{"formula": "Sc3Pd2PtIn3", "sg": "#189", "xc": "DFT-r2SCAN", "electronic DOS at the Fermi energy [per eV per atom]": 0.84}